DFT results

Within DFT-r2SCAN, Nb2MnFe5B2 in P4/mbm is found to have a plasma frequency of 2.73 eV, a rms Fermi velocity of 2.16 ×10⁵ m/s, a resistivity times mean free path of 16.6 ×10⁻¹⁶ Ω m², a lowest plasma frequency of 2.14 eV, a highest plasma frequency of 3.65 eV and a resistivity times mean free path along best axis of 11.4 ×10⁻¹⁶ Ω m².